Calculated properties

PBEsol predicts that PbCd3TeSSe2 (space group Cm) has a lowest optical phonon at the zone centre (negative if imaginary) of 39.23 cm⁻¹, a mean electronic relative permittivity of 8.636 and a long-wavelength refractive index (mean over directions) of 2.939. SOGGA predicts that Cu2HgSiSTe2Se (space group Cm) (+3.6% [001]/[010] shear strain) has a lowest optical phonon at the zone centre (negative if imaginary) of 21.10 cm⁻¹. HSE06 gives Ba2RuRhGe2 (space group P-4m2) (under uniaxial strain of +1% in the [100] direction, other dimensions fixed) a lowest optical phonon at the zone centre (negative if imaginary) of 63.39 cm⁻¹. PET-OMat-S (machine-learned potential) gives YPtAuAg (space group I-4m2) (-0.5% uniaxial strain parallel to [001]) a lowest optical phonon at the zone centre (negative if imaginary) of 84.32 cm⁻¹.